Crystal & Space group & System & Theory & Remark & Conduction band minimum below the vacuum level [eV] \\
\hline
TeSe2 & R-3m & (10-110) surface, ending in Se over Se, Te and Se, from the bulk band edges & DFT-HSE06 & - & 5.2 \\
ferric titanate (1 1 0) surface & #63 & terminated by 2 O over O, from the bulk band edges & DFT-HSE06 & - & 3.6 \\
Cd2SnAs4 (cadmium tin arsenide) & #62 & (1 0 1) facet, terminated by Cd2As over As, from the bulk band edges & DFT-HSE06 & - & 3.9 \\
CuAlTeS (1 1 -1) surface & #9 & terminated by S over Al, from the bulk band edges & DFT-HSE06 & - & 3.2 \\
Cs2KVF6 (cesium potassium vanadium fluoride) & #166 & (01-12) facet, terminated by KVF4 over F, from the bulk band edges & r2SCAN+U & - & 2.2 \\
anticotunnite lithium oxide (1 0 1) surface & - & terminated by Li2O over Li, from the bulk band edges & DFT-HSE06 & The electron affinity lies outside the usual range, so it may be wrong & -4.3 \\
Cu3VTeS3 (0001) surface & #160 & terminated by V over Te, from the bulk band edges & DFT-HSE06 & - & 2.7 \\
Cu2InGaO4 & P-3m1 & (01-11) surface, ending in half a plane of Ga over O, from the bulk band edges & DFT-HSE06 & - & 3.1 \\
Aurivillius-phase Bi2W2O9 (1 0 0) surface & #60 & terminated by a half-occupied layer of O over O and W, from the bulk band edges & DFT-HSE06 & - & 5.2 \\
Ca3NiMnO6 (calcium nickel manganese oxide) & #167 & (11-20) facet, terminated by 2 Ca over 2 O, from the bulk band edges & r2SCAN+U & - & 1.2 \\
Ca4Ru2O9 (calcium ruthenium oxide) & #14 & (1 0 -1) facet, terminated by O over Ca3O, from the bulk band edges & DFT-HSE06 & - & 2.7 \\
Ca3Ga2P4 (calcium gallium phosphide) & #15 & (1 1 0) facet, terminated by Ca over P, from the bulk band edges & DFT-r2SCAN & - & 2.0 \\